First-principles data

compound, system, theory, remark, "combined formation (lowest) and long-range migration energy, E_f + Eb, in the +1 charge state [eV]"
H interstitial in amorphous In-Sn-Zn-O (In:Sn:Zn = 1:1:1), "150-atom supercell, sample 5, EF at the CBM, referenced to ½H2", HSE06 (relaxed in HSE06), "a learned potential made the glass; the activation energy is too high, to judge by measurements on In-Ga-Zn oxides", 0.03